Calculated properties

| Formula | Case | Functional | Remark | Initial-state Ga 1s binding-energy shift (relative to its element's mean in the defect-free film) [eV] | Initial-state Ga 1s binding-energy shift (relative to the same atom without the defect) [eV] |
|---|---|---|---|---|---|
| low-density a-InGaZnO4 (ρ = 5.24 g/cm³) | Ga atom (bonded to 4 O; 2.78 Å from the defect) at an O vacancy (charge +2; the missing O was bonded to 1 In, 1 Ga and 1 Zn; nearest metals In at 2.3 Å, Zn at 2.4 Å, Ga at 2.8 Å, In at 3.1 Å and Ga at 3.4 Å) | r2SCAN meta-GGA | not checked against measurements; a learned potential made the glass; without the cell's charged background, about 0.2 eV higher per unit of positive charge; with the core hole its sign may differ | 1.02 | 1.04 |